Calculated properties

compound; space group; case; theory; remark; result
Si vacancy with extra H near the interface of a-SiO₂ deposited on a-InGaZnO₄; -; 1.8 Å into the a-SiO₂ from interface 1; hybrid DFT (HSE06); "one site in one model; includes a wider rearrangement of the stack; not checked against measurements"; hydrogen binding energy with respect to interstitial H 4.1 Å into amorphous SiO₂ (positive = bound), Fermi level in the middle of the amorphous InGaZnO₄ band gap 2.06 eV
α-cristobalite SiO₂(101) with a single-silanol density of 4.9 nm⁻²; -; reaction O-H* + SiH3(NEt2) → O-SiH3* + HNEt2 (first ligand exchange), calculated in a cell of 1.63 square nanometers; HSE06-D3(BJ)//r²SCAN+rVV10 with a ωB97M-V cluster correction; r2SCAN+rVV10 missed its lab check on barriers; "E_act (adsorbed reactants → TS) 0.26 eV; TS energy relative to isolated reactants -0.55 eV; activation barrier for the reverse reaction, starting from the adsorbed products 0.88 eV; largest energy rise from any state to any later state along the reaction coordinate, including product desorption 0.72 eV"
Si(100)-(2×1), with one OH and one H on each dimer, and every OH on the same side of the row; -; "reaction O-H* + O-AlMe(OiPr)* → (O)2Al(OiPr)* + CH4 (later ligand exchange; following O-H* + AlMe2(OiPr) → O-AlMe(OiPr)* + CH4; the grafted Al is bonded to one O and one OH of the surface), 1.18 nm² cell"; RPBE//r²SCAN+rVV10; not checked against measurements; "energy of the separated products relative to the initial state -0.86 eV; reaction energy to the bound products, pre-desorption -0.75 eV; desorption energy of the gas-phase product -0.12 eV"
isolated HfO₂(100) slab of 8 cation layers cleaved from the bulk polar orthorhombic Pmn21 phase; -; indexed with a = 3.4 Å, b = 5.1 Å, c = 3.8 Å, coverage of 2 H₂O per 39 Å² on each surface; LDA on r²SCAN+rVV10 geometries; the same calculation in r2SCAN+rVV10 missed its lab check; "surface energy (mean of both faces, relative to the crystal and free H2O at 0 K) 0.2 J m-2; ΔE_ads per H₂O vs. the bare slab (exothermic if negative) -2.212 eV"
bare Ge(100), with buckled dimers (p(2×2)); -; "reaction WF5* → WF4* + F* (further dissociation; following WF6 → WF5* + F*; the grafted W is bonded to one Ge of the surface), cell cross-section 1.28 nm² parallel to the surface"; rev-vdW-DF2//r²SCAN+rVV10; not checked against measurements; "reaction energy, E(products) − E(reactants) 0.12 eV; reaction energy into the product at the optimal site identified 0.23 eV"
InP(110) (clean surface); -; "C atom (in C2H5Zn; bonded to 3 H and C) of the adsorbed product of the step ZnEt2 → ZnEt* + Et*, θ = 0.68 nm⁻²"; HSE06 ΔSCF on r²SCAN+rVV10 geometries; "its lab check passed, but had no case like this; the product may have lower forms"; C 1s core-level binding energy (CLBE, from the surface's pre-adsorption vacuum level, aligned to one measured peak) 289.62 eV
a single Bi adatom at a B step (with a triangular microfacet) of Al(111); -; -; transition-state theory on PBEsol with r²SCAN+rVV10's prefactor; the same calculation in r2SCAN+rVV10 missed its lab check on barriers; "on-terrace surface-diffusion hopping rate per path at 25 °C 3.5e+09 s⁻¹; on-terrace surface-diffusion hopping rate per path at 100 °C 1.2e+10 s⁻¹; on-terrace surface-diffusion hopping rate per path at 250 °C 4.6e+10 s⁻¹"
Pt(111) with subsurface interstitial O; -; weakest-bound O at 14.8 atoms/nm² (7/cell), most stable subsurface site at depth ≤ 2.15 Å, others still adsorbed; r²SCAN+rVV10 on rescaled rev-vdW-DF2 geometries; "the same calculation in rev-vdW-DF2 missed its lab check on pure metals; a host atom moved far off its site; metastable, as a structure with a displaced host atom lies lower; reference state: metastable, as a structure with a displaced host atom lies over 1 eV lower"; ΔE vs. O(ads) -1.19 eV
short-circuited TiN(111)/Al₀.₆₇Sc₀.₃₃N(0001)/TiN(111) capacitor with a wurtzite film and Ti-terminated electrodes; -; 8 cation planes thick, ordered alloy with zigzag chains of the rarer cation, rock-salt TiN strained to fit the film, abrupt single-domain model, polarized from bottom to top, with one added N atom in the layer of cation plane 3 from the bottom, one per 55 Å², neutral cell; PBEsol with a finer k-mesh on r²SCAN+rVV10 geometries; "not checked against measurements; the electrode is strained by up to 5.6%"; uncorrected E_form of the added N (reference N₂, 0 K) 1.98 eV
the reaction Ir(acac)3* + O* → Ir(CH3C(O)CHC(CH2)O)(acac)2* + OH* on Ir(100); -; acac: acetylacetonate; r²SCAN+rVV10//rev-vdW-DF2; "the same calculation in rev-vdW-DF2 missed its lab check; the barrier may be too low, as DFT didn't follow the whole path"; barrier height from the separately adsorbed reactants 0.79 eV
corundum (aluminum oxide); -; nearest-neighbor C_{Al}–Ge_{Al} pair, charge +1, spin 1/2, about C3 symmetry, nucleus: Al with 6 O at 1.84 to 1.97 Å, 2.84 Å from the atom with the most spin, mean of 3 alike; DD-PBE0 on HSE06 geometries; the isotropic part lacks core polarization; "isotropic component of the aluminum-27 hyperfine interaction 2.30 MHz; b(²⁷Al) = (A∥ − A_iso)/2 0.96 MHz"
a single Mn adatom at a B step (with a triangular microfacet) of Mg(0001); -; -; transition-state theory on RPBE with r²SCAN+rVV10's prefactor; the same calculation in r2SCAN+rVV10 missed its lab check on barriers; "hop frequency per pathway for crossing the descending step at 25 °C 2e+09 s⁻¹; hop frequency per pathway for crossing the descending step at 100 °C 6.9e+09 s⁻¹; hop frequency per pathway for crossing the descending step at 250 °C 2.8e+10 s⁻¹"
antipolar orthorhombic Pbca HfO₂ with a calcium cation fraction of 6.25% and a compensating oxygen-vacancy concentration of 3.12% of O sites; -; lattice-matched to the polar phase's (001) plane under 0% biaxial strain, own minimum-energy orientation, cation disorder from a single Hf₃₀Ca₂O₆₂ SQS; DFT-PBEsol; not checked against measurements; energy above the polar Pca2_1 film -16.0 meV per formula unit
wurtzite aluminum nitride; -; nearest-neighbor Li_{Al}–Hᵢ pair, charge +1, spin 1, about Cs symmetry, nucleus: N with 4 Al at 1.88 to 1.90 Å, 2.92 Å from the atom with the most spin, mean of 2 alike; r²SCAN on HSE06 geometries; the ground state is unsure; "¹⁴N nuclear quadrupole coupling constant 0.16 MHz; atomic spin population (Voronoi partitioning) 0.042 electrons"
gaseous GeCpMe3; -; name: (cyclopentadienyl)trimethylgermane; binary-encounter-Bethe (BEB) theory on G0W0 levels//ωB97X-D3(BJ); this method missed its lab check; maximum total EI cross section 26.0 Å²
wurtzite GaN; P63mc; Mn on Ga's site next to a vacancy of Ga, charge -3, spin 2, about Cs symmetry, nucleus: Mn with 4 N at 1.83 to 2.07 Å, part of the defect and with the most spin; DD-PBE0 on HSE06 geometries; may be spin-contaminated; atomic spin population (Voronoi partitioning) 3.906 electrons
[Cr(C₃H₃O₄)(H₂O)₄]²⁺ complex in water; -; "octahedral, quartet, ligand bound by 2 carboxyl O, protonated at carboxyl O; ligand, in any protonation state: malonate"; B3LYP-D4/C-PCM with 12 explicit outer waters; -; "avg. d(Cr–O_carboxyl) 1.954 Å; ⟨r(Cr–OH2)⟩ 1.998 Å; total number of HBs donated to the outer solvating waters 9; number of solute–outer water hydrogen bonds with the solute as acceptor 2"
aqueous-phase scission of the germanium–oxygen bond in Ge(OH)₃-OGe(OH)₃ (a molecular model for GeO₂) by HF; -; 4 added explicit waters, c(etchant) = 1 mol/L, along the associative path; PBE0-D3(BJ)/SMD//B3LYP-D4; this method missed its lab check; "Gibbs free energy barrier at 25 °C (largest rise from the reactants or any preceding minimum, including off-path minima) 37.5 kJ/mol; log10 of the per-bond transition state theory rate in s⁻¹ at 25 °C in 1 M etchant 6.2"
HCN adsorbed on a silicon-terminated NbSi₂(10-12) slab precovered with 2.0 nitrogen atoms per nm²; -; 1.53 nm² of surface per periodic cell; RPBE//rev-vdW-DF2; "the same calculation in rev-vdW-DF2 missed its lab check on clean surfaces; the surface itself rearranges; the search may have missed a lower arrangement of the layer"; "adsorption energy E_ads (negative = bound) -1.20 eV; coverage-induced change in adsorption energy from the clean surface (positive if weaker) 0.16 eV"
cleavage of fluorine from surface-bound AlHF₂, with AlHF and F both staying adsorbed, on NiAl(100) terminated by aluminum; -; -; rev-vdW-DF2; this method puts whole depositions too far uphill; reaction energy for separately adsorbed reactants and products -0.05 eV
the gas-phase protolysis W(CH3O)2Cl3 + CH3OH → W(CH3O)3Cl2 + HCl; -; -; PW6B95-D3(BJ) on a saddle from the learned potential OrbMol-v2; "not checked against measurements; DFT didn't confirm this saddle; strong spin-orbit coupling is left out"; relative electronic energy of the doublet TS (separated reactants = 0) -7.8 kJ/mol
bixbyite In2O3; Ia-3; As on O's site, net spin 0 μB at charge +3 and 1 μB at charge +2, in a metastable form at charge +3; HISS; "it has rearranged away from the named sites; a lower electronic state was found; one charge is never the lowest (negative U); one vibration describes it poorly; the host also self-traps holes; such barriers missed their lab check, and real ones can be far lower"; Eb,p (classical, CC diagram, q = +2 before capture) 0.01 eV
Σ5 (310)[001] symmetric tilt boundary in fcc Cu containing interstitial B; -; GB coverage: 1 B/(0.20 nm²), loading: tension along the GB normal, T: 0 K, lateral lattice: fixed, bicrystal: 40 sites, min. width: 3.6 Å, GB spacing: 12 Å, strain reference: clean bicrystal length; DFT (r2SCAN); not fully relaxed; "radius of the largest cavity at a strain of 27%, from its centre to the nearest nucleus 2.9 Å; greatest lateral slip between neighboring atoms at 27% applied strain 2.1 Å"
amorphous gallium zinc oxide with an atomic Ga:Zn ratio of 1:1; -; "O atom (bonded to 3 Ga; 3.12 Å from the defect) at an O vacancy with one H 2.2 Å away (charge -1; as H on metal; the missing O was bonded to 2 Ga and 2 Zn; the metals nearest to the vacant site are Ga at 1.4 Å, Ga at 1.6 Å, Zn at 2.1 Å, Zn at 2.6 Å and Zn at 2.7 Å)"; HSE06 on r²SCAN geometries; "such values missed their lab check; a learned potential made the glass; metals trap two of the electrons"; ¹⁷O quadrupolar coupling constant C_Q 5.64 MHz
reaction ScCp3* → ScCp2* + (Cp)* on Al/Sc-terminated Al3Sc(111) precovered with 10.3 Sc per nm²; -; 2.03 nm² of surface per periodic cell; rev-vdW-DF2; "this method missed its lab check on clean surfaces' barriers; the program warned about an electronic state; only an estimate, as no saddle converged"; apparent activation energy relative to the gas-phase reactant -3.69 eV
PtAl₂ (platinum dialuminide); Fm-3m; fluorite structure, uniaxial compression along [100], other stress components relaxed; DFT (r2SCAN); past the first instability in r2SCAN; "transverse strain along [010] at 24% compressive strain 9.7 %; transverse strain along [010] at 26% compressive strain 10.4 %; transverse strain along [010] at 28% compressive strain 11.2 %; transverse strain along [010] at 30% compressive strain 12.1 %"
amorphous Ga2O3; -; "O atom (bonded to 3 Ga; 3.66 Å from the defect) at interstitial H (charge -1; as a hydroxyl; nearest metals Ga at 2.5 Å, Ga at 2.5 Å, Ga at 2.7 Å, Ga at 3.2 Å and Ga at 3.2 Å)"; HSE06 on r²SCAN geometries; "such values missed their lab check; a learned potential made the glass; metals trap two of the electrons"; ¹⁷O quadrupolar coupling constant C_Q 4.03 MHz
amorphous In-Ga oxide (In:Ga = 2:1); -; "Ga atom (bonded to 5 O; to 4 O without the defect; 2.40 Å from the defect) at interstitial H (charge +1; as a hydroxyl; nearest metals Ga at 2.4 Å, In at 2.6 Å, Ga at 2.8 Å, Ga at 2.9 Å and In at 3.0 Å)"; HSE06 on r²SCAN geometries; "such values missed their lab check; a learned potential made the glass; the sign means little, as η is near 1"; NQCC C_Q for Ga-71 -23.9 MHz
amorphous indium zinc oxide with an atomic In:Zn ratio of 5:1; -; "O atom (bonded to 4 In; 3.91 Å from the defect) at interstitial H (charge -1; as a hydroxyl; nearest metals In at 2.5 Å, In at 2.5 Å, In at 2.6 Å, In at 2.9 Å and In at 2.9 Å)"; DFT (r2SCAN); "not checked against measurements; a learned potential made the glass; the structure isn't a minimum in HSE06; it may ionize in a larger cell; metals trap two of the electrons, and in HSE06 such forms are almost never as stable as charge +1; includes a lasting rearrangement of the glass; without the cell's charged background, about 0.2 eV higher per unit of positive charge; with the core hole its sign may differ"; "initial-state O 1s core-level binding energy shift relative to the O average in the defect-free film 0.18 eV; initial-state O 1s core-level binding energy shift relative to the same atom in the defect-free structure 0.27 eV"
ZnSe (F-43m) at a substitutional Br doping level of 6.9×10²⁰ cm⁻³ (Se-site dopant fraction x = 3.12%); -; neutral dopants arranged periodically, fixed undoped r2SCAN cell, without spin-orbit interaction; HSE06 on r²SCAN geometries; this method missed its lab check; calculated energy gap change due to doping, between the band edges of host character -0.061 eV
the gas-phase protolysis WCl5I + HI → WCl4I2 + HCl; -; -; transition-state theory with Eckart tunneling on PBE0-D3(BJ)//ωB97X-D3(BJ); the same calculation in ωB97M-V missed its lab check on rates; "log10 k_HPL at 100 °C (k in cm³/molecule/s) -28.8; log10 k_HPL at 200 °C (k in cm³/molecule/s) -25.5; log10 k_HPL at 300 °C (k in cm³/molecule/s) -23.4; log10 k_HPL at 400 °C (k in cm³/molecule/s) -21.8"
the aqueous cleavage of the Si-C bond of SiF3-C6H5 (a cluster model of a low-k film, as made or after a plasma) by OH⁻; -; 3 further explicit waters, etchant at 1 mol/L, associative path; LC-ωPBE-D3(BJ)/SMD//B3LYP-D4; "this method missed its lab check; no saddle was found, so a constrained structure stands in for it"; G(TS1) − G(separated reactants) for Si–O bond formation with H transfer at 25 °C 34.3 kJ/mol